DFT results

ordered In0.25Ga0.75P0.25Sb0.5As0.25 in Pmm2, no. 25 / HSE06 / ΔEf: -0.29 eV atom⁻¹